Computed values

| compound | system | theory | remark | V_5 − V_4 (mean electrostatic potential at each layer's atoms, layers numbered from the bottom) [mV] | interlayer electron transfer from layer 4 up to layer 5 [×10¹² cm⁻²] |
|---|---|---|---|---|---|
| 5L MoSe₂ with AbA/CaC/BcB/CaC/AbA stacking | stacking written from the bottom layer up, anion sites capitalized | r²SCAN+rVV10 | not checked against measurements | -55.6 | 1.57 |